DFT results

- Cl on O's site in amorphous In-Zn oxide (In:Zn = 5:1), Fermi level at the conduction band minimum, against ½Cl2 and ½O2: DFT-r2SCAN (remark: a learned potential made the glass; not checked against measurements; the sites that gave a value needn't be typical; some sites trap no further electrons; some of its traps are shallow in r2SCAN, and may ionise in a larger cell) standard deviation over sites of the formation energy (charge -1) 0.48 eV
- hydrogen interstitial (H_i) in low-density amorphous InGaZnO₄, density 5.53 g/cc, E_F = E_CBM, μ = ½E(H₂): HSE06 (relaxed in HSE06) (remark: a learned potential made the glass; not checked against measurements; some of its traps are shallow in r2SCAN, and may ionise in a larger cell) standard deviation over sites of the formation energy (charge -1) 0.37 eV
- Cl at an interstitial site in a-Ga₂O₃, E_F = E_CBM, μ = ½E(Cl₂): DFT-HSE06 (remark: a learned potential made the glass; not checked against measurements) standard deviation over sites of the formation energy (charge -1) 0.31 eV
- amorphous indium gallium oxide (In:Ga = 1:5 in atomic ratio) with interstitial oxygen, E_F = E_CBM, μ = ½E(O₂): DD-PBE0 (remark: a learned potential made the glass; not checked against measurements, and a related check on crystals missed) standard deviation over sites of the formation energy (charge 0) 0.14 eV, standard deviation over sites of the formation energy (charge -2) 0.44 eV
- N on O's site in amorphous In-Ga-Zn oxide (In:Ga:Zn = 1:4:1), Fermi level at the conduction band minimum, against ½N2 and ½O2: DFT-HSE06 (remark: a learned potential made the glass; not checked against measurements, and a related check on crystals missed; a single hole may be bound too weakly) standard deviation over sites of the formation energy (charge 0) 0.21 eV
- F on O's site in amorphous In-Zn oxide (In:Zn = 1:2), Fermi level at the conduction band minimum, against ½F2 and ½O2: DFT-r2SCAN (remark: a learned potential made the glass; not checked against measurements; the sites that gave a value needn't be typical; some sites trap no further electrons; some of its traps are shallow in r2SCAN, and may ionise in a larger cell) standard deviation over sites of the formation energy (charge -1) 0.55 eV
- O vacancy filled by one H in amorphous In-Sn-Zn oxide, In:Sn:Zn atomic ratio 3:1:2, E_F at the conduction band edge, referenced to half the total energies of O₂ and H₂: DFT-r2SCAN (remark: a learned potential made the glass; not checked against measurements; some of its traps are shallow in r2SCAN, and may ionise in a larger cell) standard deviation over sites of the formation energy (charge -1) 0.87 eV
- substitutional fluorine impurity (F_O) in amorphous In-Ga-Zn-O of composition In:Ga:Zn = 2:1:3, E_F at the conduction band edge, referenced to half the total energies of F₂ and O₂: DFT-HSE06 (remark: a learned potential made the glass; not checked against measurements) standard deviation over sites of the formation energy (charge +1) 0.48 eV
- amorphous indium gallium oxide (In:Ga = 2:1 in atomic ratio) with interstitial oxygen, E_F = E_CBM, μ = ½E(O₂): HSE06 (relaxed in HSE06) (remark: a learned potential made the glass; not checked against measurements, and a related check on crystals missed) standard deviation over sites of the formation energy (charge 0) 0.22 eV, standard deviation over sites of the formation energy (charge -1) 0.25 eV, standard deviation over sites of the formation energy (charge -2) 0.34 eV
- an O vacancy holding one H in amorphous In-Ga-Zn oxide (In:Ga:Zn = 1:2:1), Fermi level at the conduction band minimum, against ½O2 and ½H2: HSE06 (relaxed in HSE06) (remark: a learned potential made the glass; not checked against measurements; some of its traps are shallow in r2SCAN, and may ionise in a larger cell) standard deviation over sites of the formation energy (charge -1) 0.52 eV
- an O vacancy holding one H in amorphous In-Ga-Zn oxide (In:Ga:Zn = 10:1:1), Fermi level at the conduction band minimum, against ½O2 and ½H2: HISS (remark: a learned potential made the glass; not checked against measurements; some of its traps are shallow in r2SCAN, and may ionise in a larger cell) standard deviation over sites of the formation energy (charge -1) 0.84 eV
- amorphous indium gallium oxide (In:Ga = 1:2 in atomic ratio) with interstitial oxygen, E_F = E_CBM, μ = ½E(O₂): HISS (remark: a learned potential made the glass; not checked against measurements, and a related check on crystals missed) standard deviation over sites of the formation energy (charge 0) 0.31 eV, standard deviation over sites of the formation energy (charge -2) 0.38 eV
- H at an O vacancy site in amorphous Ga Zn oxide with Ga and Zn in the atomic ratio 1:1, E_F at the conduction band edge, referenced to half the total energies of O₂ and H₂: HSE06 (relaxed in HSE06) (remark: a learned potential made the glass; not checked against measurements; some of its traps are shallow in r2SCAN, and may ionise in a larger cell) standard deviation over sites of the formation energy (charge -1) 0.42 eV
- substitutional fluorine impurity (F_O) in amorphous In-Ga-Zn-O of composition In:Ga:Zn = 5:1:6, E_F at the conduction band edge, referenced to half the total energies of F₂ and O₂: HISS (remark: a learned potential made the glass; not checked against measurements; some sites trap no further electrons) standard deviation over sites of the formation energy (charge +1) 0.34 eV
- H_i in a-In-Ga-Zn-O (In:Ga:Zn = 2:1:2), E_F = E_CBM, μ = ½E(H₂): DD-PBE0 (remark: a learned potential made the glass; not checked against measurements; some of its traps are shallow in r2SCAN, and may ionise in a larger cell) standard deviation over sites of the formation energy (charge -1) 0.39 eV
- oxygen vacancy (V_O) in amorphous gallium zinc oxide with Ga:Zn = 1:5, E_F = E_CBM, μ = ½E(O₂): HSE06 (relaxed in HSE06) (remark: a learned potential made the glass; not checked against measurements) standard deviation over sites of the formation energy (charge +2) 0.74 eV, standard deviation over sites of the formation energy (charge 0) 0.30 eV